gas-phase formation of GeH3Cl and SiH3Cl from GeH4 and SiH2Cl2 via ligand exchange by PW6B95-D3(BJ)//ωB97X-D3(BJ) (remark: not checked against measurements) → reaction enthalpy at 298 K 27.2 kJ/mol
the aqueous equilibrium [Zn(H2O)6]²⁺ + C2H8N2 ⇌ [Zn(C2H8N2)(H2O)4]²⁺ + 2 H2O, ligand, in any protonation state: ethylenediamine by DLPNO-CCSD(T)/CBS//B3LYP-D4 plus ωB97M-V/SMD solvation with no outer waters (remark: the same calculation in ωB97M-V/SMD missed its lab check; the method's mean absolute error on like measurements is 9.5 log units) → log10 of the binding constant at 25 °C 11.9
amorphous In-Ga-Zn oxide (In:Ga:Zn = 3:1:2), O atom (bonded to 3 Ga; 3.04 Å from the defect) at an O vacancy (charge +2; the missing O was bonded to 2 In and 1 Ga; nearest metals In at 2.3 Å, In at 2.4 Å, Ga at 2.6 Å, Zn at 3.4 Å and Ga at 3.5 Å) by r²SCAN (remark: not checked against measurements; a learned potential made the glass; without the cell's charged background, about 0.2 eV higher per unit of positive charge; with the core hole its sign may differ) → initial-state O 1s binding-energy shift (relative to its element's mean in the defect-free film) 0.79 eV, initial-state O 1s binding-energy shift (relative to the same atom without the defect) -0.02 eV
CHCHC* dissociation to CCHC* + H* on CH3C/Rh(111) with 4.0 CH3C species/nm², A = 1.01 nm² by harmonic transition-state theory on r²SCAN+rVV10//rev-vdW-DF2 (remark: the same calculation in rev-vdW-DF2 missed its lab check on clean surfaces' barriers; the slab's lower magnetic state isn't used) → log10 of the forward rate constant in s⁻¹ (200 °C) 7.1, log10 of the forward rate constant in s⁻¹ (300 °C) 8.2, log10 of the forward rate constant in s⁻¹ (400 °C) 8.9, log10 of the backward rate constant in s⁻¹ (300 °C, per site at unit coverages) 7.3
gas-phase dissociation CF3CH2OCF2CHF2⁻ (in loosely held pieces) → CF3CH2OCF2 + CHF2⁻, parent molecule: 1,1,2,2-tetrafluoroethyl 2,2,2-trifluoroethyl ether by ωB97M-V//ωB97X-D3(BJ) (remark: not checked against measurements) → dissociation energy at 0 K 4.13 eV
dissociative splitting of H2(ads) to 2 H(ads) over Si-terminated NiSi2 (111) by harmonic transition-state theory on optB88-vdW//rev-vdW-DF2 (remark: the same calculation in rev-vdW-DF2 missed its lab check on barriers) → log10 of the forward rate constant in s⁻¹ (200 °C) 1.5, log10 of the forward rate constant in s⁻¹ (300 °C) 2.8, log10 of the forward rate constant in s⁻¹ (400 °C) 3.7, log10 of the backward rate constant in s⁻¹ (300 °C, per site at unit coverages) 1.9, log10 of the reaction probability per collision from the gas (300 °C) -8.3
bare copper(100), reaction aniline → NHPh* + H* (by N-H scission), 1.01 nm² supercell, gas pressure 10 Pa by transition-state theory on optB88-vdW//r²SCAN+rVV10 (remark: r2SCAN+rVV10 missed its lab check on sticking probabilities) → Arrhenius activation energy of the reaction from the adsorbed state (250 °C) 1.01 eV, log10 of the rate constant of the reaction from the adsorbed state in s⁻¹ (250 °C) 3.2, log10 of the reverse rate constant in s⁻¹ (250 °C) 5.2, log10 of the reaction probability per collision (250 °C) -6.3
Mo(CO)6* → Mo(CO)5* + CO* on Si-terminated Mo3Si(110) by harmonic transition-state theory on r²SCAN+rVV10//rev-vdW-DF2 (remark: the same calculation in rev-vdW-DF2 missed its lab check on barriers) → log10 of the forward rate constant in s⁻¹ (200 °C) 3.9, log10 of the forward rate constant in s⁻¹ (300 °C) 5.3, log10 of the forward rate constant in s⁻¹ (400 °C) 6.3, log10 of the reaction probability per collision from the gas (300 °C) -7.2
PtAl2 [Fm-3m], (331) surface, outer planes as cut: Pt/Al/Al/Pt at depths of 0.0/0.3/1.0/1.4 Å by optB88-vdW//rev-vdW-DF2 (remark: not checked against measurements) → work function 4.61 eV
a-In-Zn-O (cation ratio In:Zn = 1:1), O atom (neighbours In at 2.05 Å (which has 5 O), In at 2.09 Å (5 O), In at 2.17 Å (6 O); 2.53 Å from the defect) at an O vacancy holding one H (charge +1; as H on metal; the missing O was bonded to 4 In; nearest metals In at 2.1 Å, In at 2.2 Å, In at 2.2 Å, In at 2.4 Å and Zn at 3.5 Å) by HSE06 ΔSCF on r²SCAN geometries (remark: not checked against measurements; a learned potential made the glass; without the cell's charged background, about 0.2 eV higher per unit of positive charge) → core-level O 1s binding-energy shift (relative to its element's mean in the defect-free film) -0.02 eV
a-In–Ga–Zn–O with cation ratio In:Ga:Zn = 1:1:4, In atom (bonded to 5 O at 1.97 to 2.26 Å), sample 1, generated by quenching, no defect introduced by r²SCAN (remark: such values missed their lab check, which had only other elements; a learned potential made the glass) → quadrupole coupling C_Q of ¹¹⁵In -262 MHz, field-gradient asymmetry η 0.72
bare (100)-oriented silicon surface with asymmetric dimers in a primitive (2×2) pattern, B atom (in BF2; bonded to 2 F, and to Si of the surface) of reacted BF3 (split into BF2 (on Si) and F (on Si)), 0.85 nm⁻² coverage by PBEsol ΔSCF on r²SCAN+rVV10 geometries (remark: its lab check passed, but had no case like this; other products may be lower; less sure, as electrons probably drifted into a level that the hole pulls down) → core-level B 1s binding energy (from the vacuum level of the adsorbate-free surface, calibrated to one measured line) 197.43 eV